Calculated properties

SnPbSi₄C₅Ge [Cm] / PET-OMAD-S (machine-learned potential) (remark: doubtful: the cell and its end members may not have kept one structure) / ΔH_mix relative to Sn₂Si₄C₅Ge (Cm) and Pb₂Si₄C₅Ge (Cm) 42.31 meV per atom